Simulation summary

initially bare ZrO2(-111) (monoclinic phase), 5.3 O/nm² exchanged, 2 Cl in for every O out, reaction O(surface) + Cl2(g) → 2 Cl(surface) + 1/2 O2(g), surface unit cell of 1.33 nm² | RPBE//r2SCAN+rVV10 (remark: not checked against measurements; a rebuilt layer, which a real surface needn't reach) | mean reaction energy (from zero up to this coverage) 0.07 eV
the reaction Al(C2H5)3* → Al(C2H5)2* + C2H5* on Al/Sc-terminated Al3Sc(111) | r2SCAN+rVV10//rev-vdW-DF2 (remark: the same calculation in rev-vdW-DF2 missed its lab check) | activation barrier from the adsorbed reactant 0.13 eV | energy of the transition state relative to the gas-phase reactant -1.34 eV
gas-phase dissociation CH2=C=O → CO + CH2, parent molecule: ketene | B2GP-PLYP-D3(BJ)//ωB97X-D3(BJ) (remark: not checked against measurements) | bond dissociation energy at 0 K 3.38 eV
Dy-doped tetragonal (P42/nmc) ZrO2 with Dy on 18.8% of cation sites and compensating vacancies on 4.69% of O sites, σ = 0, single SQS configuration, Zr26Dy6O61 | HSE06 on r2SCAN+rVV10 geometries (remark: not checked against measurements; the polar phase is strongly distorted; a more distorted form of the stress-free polar phase is lower; nearer to cubic than to tetragonal; 4f levels left out) | highest filled level relative to the polar Pca21 phase's (aligned at the anions) 0.04 eV | lowest empty level relative to the polar Pca21 phase's (aligned at the anions) 0.43 eV
amorphous In-Ga mixed oxide with a molar In-to-Ga ratio of 3:1, O atom (bonded to 2 In and 1 Ga at 1.92 to 2.24 Å), pristine, quenched model 3 | HSE06 on r2SCAN geometries (remark: such values missed their lab check; a learned potential made the glass) | quadrupole coupling C_Q of ¹⁷O 2.90 MHz
amorphous multicomponent oxide with In, Ga and Zn cations in a mole ratio of 1:3:2, O atom (bonded to 2 In, 1 Ga and 1 Zn; 3.16 Å from the defect) at interstitial H (charge -1; as H on metal; nearest metals In at 1.7 Å, Zn at 1.9 Å, Ga at 2.3 Å, Ga at 2.9 Å and In at 3.3 Å) | DFT-r2SCAN (remark: not checked against measurements; a learned potential made the glass; usually not the lowest form at this charge; without the cell's charged background, about 0.2 eV higher per unit of positive charge; with the core hole its sign may differ) | initial-state O 1s binding-energy shift (relative to its element's mean in the defect-free film) -0.72 eV | initial-state O 1s binding-energy shift (relative to the same atom without the defect) -0.60 eV
fcc Ir(111)/S/fcc Ir(111) junction with 6.9 S atoms per nm², bottom-up stacking order, aligned close-packed rows, the two electrodes twinned with respect to each other | PBEsol+SOC + Landauer transport (remark: the same calculation in r2SCAN missed its lab check on sharp joins of pure metals; an idealized interface) | specific resistance 0.696 fΩ m² | mean electron reflection probability 55.8 % | Landauer conductance per area 0.8010 ×10¹⁵ S/m²
pristine Mo(110), tetrakis(tert-butoxo)hafnium adsorbed, 1.54 nm² surface unit cell | optB88-vdW//r2SCAN+rVV10 (remark: not checked against measurements) | molecular adsorption energy (negative if bound) -2.82 eV